Calculated properties

Crystal  Theory  Remark  lg(k_des/s⁻¹) at T = 200 °C  lg(k_des/s⁻¹) at T = 300 °C  lg(k_des/s⁻¹) at T = 400 °C
Al(CH₃CH(CH₂)CH₃)2Cl on Al-terminated NiAl(100)  detailed balance with unit sticking on rev-vdW-DF2  this method missed its lab check on binding energies  -5.5  -1.3  1.6
AlHI₂ on Al-terminated Ni₂Al₃(10-11)  detailed balance with unit sticking on rev-vdW-DF2  this method missed its lab check on binding energies  -11.0  -6.1  -2.8